Calculated properties

At the r2SCAN+rVV10 level, a random solid solution of Mg$_{0.5}$Mn$_{0.5}$Se (P6$_3$mc) shows a V/N of 25.4 Å³ per atom.

At the r2SCAN with HSE06 band edges level, Si substituting for Al in ordered Ga$_{0.5}$Al$_{0.5}$F$_3$ (R$\bar{3}$) (remark: further charges may be stable) shows a N$_{unpaired}$ (q = +1) of 0.00 and a N$_{unpaired}$ (q = 0) of 1.

At the r2SCAN with HSE06 band edges level, Pb substituting for Bi in Bi$_2$S$_6$O$_{21}$ (P$\bar{1}$) (2i Wyckoff site with reduced coordinates (0.08, 0.09, 0.26)) (remark: further charges may be stable) shows a charge-state transition level (1−/0) referenced to the VBM of 1.81 eV and a charge-state transition level (1−/0) under the CBM of 4.14 eV.

According to PBE0, a complex of Al substituting for Sc and Mg substituting for Sc in cubic scandium oxide (Ia$\bar{3}$) (remark: the host may rearrange around Al_Sc–Mg_Sc(+2); the host may rearrange around Mg_Sc(+1)) has a pair binding energy (Al$_\text{Sc}^{•}$ + Mg$_\text{Sc}^{•}$ -> (Al$_\text{Sc}$-Mg$_\text{Sc}$)$^{••}$, positive if bound) of 0.16 eV.

According to HSE06, Pb substituting for Bi in BiGaTeO$_6$ (P312) has a charge-state transition level (0/1+) referenced to the VBM of 0.69 eV, a charge-state transition level (0/1+) under the CBM of 2.90 eV, a charge-state transition level (1−/0) referenced to the VBM of 0.84 eV and a charge-state transition level (1−/0) under the CBM of 2.74 eV.

At the r²SCAN level, the (010) surface of BeSiAsP (Cc) (ending in BeP over SiAs) shows a surface relaxation Δz of the outer P atoms (relative to the slab center, outward positive) of 0.04 angstrom and a surface relaxation Δz of the outer Be atoms (relative to the slab center, outward positive) of -0.45 angstrom.

According to r²SCAN, the (114) surface of Sr3Au4Si4 (Immm) (ending in Si over Si and SrAu) has a surface relaxation Δz of the outer Si atoms (relative to the slab center, outward positive) of -0.07 angstrom.

At the r2SCAN with HSE06 band edges level, F substituting for O in cubic double perovskite strontium aluminum niobate (remark: further charges may be stable) shows a charge-state transition level (0/1+) referenced to the VBM of 3.70 eV and a charge-state transition level (0/1+) under the CBM of 0.81 eV.

At the r2SCAN with HSE06 band edges level, Li substituting for Cd in Cd$_2$OSe (I$\bar{4}$2d) (optimal growth conditions for forming the defect) shows a formation energy for E$_F$ in the middle of the band gap of 0.85 eV.

At the HSE06 level, the (001) marcasite-type ruthenium diantimonide surface (Pnnm) (RuSb$_2$-terminated, with RuSb$_2$ beneath, from the bulk band edges) shows an ionization potential (IP) of 4.52 eV.

According to r²SCAN, a random solid solution of Nb$_3$Te$_{0.5}$Rh$_{0.5}$ (Pm$\bar{3}$n) has a formation energy from the elements of -0.24 eV/atom.

According to r2SCAN+rVV10, the (110) facet of cubic potassium hexabromoplatinate(IV) (terminated by 2 Br, with K$_2$PtBr$_2$ beneath) has an energy of filled surface states above the top of the valence band of 0.12 eV and a direction-averaged surface stress (tensile positive) of 0.0 N/m.